Cs7O (P-6m2), r²SCAN geometry
functional: r2SCAN + Boltzmann transport with a constant mean free path
remark: this method missed its lab check
effective carrier density derived from the magnitude of the averaged Hall coefficient at 295 K: 0.433 ×10²² cm⁻³
Hall mobility per nm of mean free path at 295 K: 2.12 cm²/(V s)

Re2SbO6 (C2/c), r2SCAN structure, axes b < c < a
functional: LAK + Boltzmann transport with a constant mean free path
remark: the same calculation in r2SCAN missed its lab check; so anisotropic that a polycrystal's value can lie far from the mean; numerically unsure, as it hardly conducts in one direction
effective carrier density derived from the magnitude of the averaged Hall coefficient at 295 K: 0.932 ×10²² cm⁻³